{"formula": "amorphous SiO2 with 4.1 OH per nm²", "case": "reaction O-H* + MoO2Cl2 → O-MoO2Cl* + HCl at a full inhibitor layer of bis(dimethylamino)dimethylsilane (bound by SiMe2(NMe2)2 + H* → SiC4H12N* + C2H7N; 2.1 per nm²), less one molecule per cell,, 1.45 nm² cell, gas at 10 Pa", "xc": "transition-state theory on rev-vdW-DF2//r²SCAN+rVV10", "remark": "not checked against measurements; a higher saddle may lie on the way; an unconfirmed saddle; one patch of a glass that a learned potential made; the reference layer relaxed to a lower form; the slab has a lower form; with estimated vibrations", "Arrhenius Ea of the reaction from the adsorbed state at 400 °C [eV]": 0.84, "decadic logarithm of the rate coefficient in s⁻¹ for reaction out of the adsorbed state at 400 °C": 6.9, "common logarithm of the rate coefficient for the reverse process (per second) at 400 °C": 11.5, "log10 of the probability of reaction per gas-surface collision at 400 °C": -6.8}